First-principles data

Compound & Space group & Case & Theory & Migration energy for vacancy-mediated I diffusion along the most favorable pathway [eV] \\
\hline
cesium strontium iodide & Cmcm & ion: I, by: vacancy, directions: 1 & r2SCAN (on a learned potential's structures, which DFT didn't relax again where its forces were small, with any size correction from that potential's own relaxations) & 0.43 \\